Computed values

VTaN2 in Pmma, orthorhombic was studied in MACE-MPA-0 (machine-learned potential), where its E_form equals -0.9 eV atom⁻¹.
NiCaCN in P4/nmm, tetragonal was studied in SCAN, where its E_form equals -0.6 eV atom⁻¹.
Within BEEF-vdW, GeSn2Se2Te in P3m1, trigonal is found to have an E_form of -0.3 eV atom⁻¹.
Within DFT-HSE06, NaRbKSb in F-43m is found to have an E_form of -0.3 eV atom⁻¹.
Within DFT-r2SCAN, Ba4AsTe2I in I4/mmm, tetragonal is found to have an E_form of -1.9 eV atom⁻¹.
Within DFT-PBEsol, YCdRbBr5Cl in P1, triclinic is found to have an E_form of -1.7 eV atom⁻¹.
LiMoTiZr in F-43m, cubic was studied in MS-PBEl, where its E_form equals 0.1 eV atom⁻¹.
Within HSE06+D3(BJ), Na2PtI2Br4 in P-1 is found to have an E_form of -1.1 eV atom⁻¹.
Within DFT (LDA), CaSr2O3 in P-3m1, trigonal (remark: doubtful: it includes the strain energy of another functional's geometry) is found to have an E_form of -3.1 eV atom⁻¹.
Li3H3As2 in Pm, monoclinic was studied in N12, where its E_form equals -0.1 eV atom⁻¹.
Within PET-OMat-S (machine-learned potential), ZnNiPtHf in F-43m, cubic is found to have an E_form of -0.7 eV atom⁻¹.
Within DFT-r2SCAN, HfScB4 in P6/mmm (2 + 2 superlattice) is found to have an E_form of -1.0 eV atom⁻¹.